First-principles data

1. η-Ti4Ni2N: r2SCAN meta-GGA formation energy per atom -0.89 eV atom⁻¹
2. Cu3Se2S in Cc: r2SCAN meta-GGA cell volume per atom 19.1 Å3/atom
3. monoclinic LiV2(PO4)3: r2SCAN+U net magnetization 0.11 μB per atom
4. Ir2 La6 O1 in P2_1/c, No. 14: r2SCAN meta-GGA bulk elastic modulus 53 GPa
5. Ni1 Se1 Sn1 in Pca2_1, No. 29: r2SCAN meta-GGA Bader partial charge averaged over Ni sites -0.04 e, Bader partial charge averaged over Sn sites 0.63 e, Bader partial charge averaged over Se sites -0.59 e
6. Ba3 In1 Sb3 in Pnma, No. 62: r2SCAN+rVV10 Bader partial charge averaged over Ba sites 1.30 e, Bader partial charge averaged over In sites 0.31 e, Bader partial charge averaged over Sb sites -1.40 e
7. Zr5Co2Rh in I4/mcm: r2SCAN meta-GGA cell volume per atom 18.4 Å3/atom
8. AgMo2O2(PO4)(P2O7) in P21/c: HSE06 hybrid DFT computed band gap Eg 2.84 eV
9. Cu1 Mn2 Zn6 in P6/mmm, No. 191: r2SCAN meta-GGA net magnetization 0.00 μB per atom
10. Al1 Pd9 Sn2 in P4/mmm, No. 123: r2SCAN meta-GGA cell volume per atom 15.5 Å3/atom
11. Cu2 Se4 Tl2 U1 in C2/m, No. 12: r2SCAN+rVV10 VBM offset between the two spin channels 0.43 eV, conduction band edge splitting ΔEc between spin channels 0.54 eV
12. Co6 Si1 Y12 in Im-3, No. 204: r2SCAN meta-GGA Drude plasma frequency 1.03 eV, √⟨v_F²⟩ 1.39 ×10⁵ m/s, interconnect figure of merit ρλ 73.0 ×10⁻¹⁶ Ω m², current spin polarization 38 %
13. Ce1 Cl6 Li2 Na1 in R3, No. 146: r2SCAN+U computed band gap Eg 2.15 eV
14. Ba2GeTe2F2 in P-4m2: r2SCAN+rVV10 hydrostatic pressure coefficient of the energy gap -74.1 meV/GPa, computed volume deformation potential of the band gap aV 3.12 eV, computed hydrostatic deformation potential of the lowest direct gap (dE/d ln V) 2.08 eV, bulk modulus under hydrostatic loading 42.2 GPa
15. Ce2 La1 Pb1 Sn6 in Cmmm, No. 65: r2SCAN meta-GGA N(EF) 0.53 per eV per atom
16. Ti2V2Pd in I4/mmm: r2SCAN meta-GGA σ_abs/V for a small spherical nanoparticle in water at λ = 400–700 nm 13 μm²/μm³, σ_abs/V for a small spherical nanoparticle in water at λ = 700–1350 nm 3.5 μm²/μm³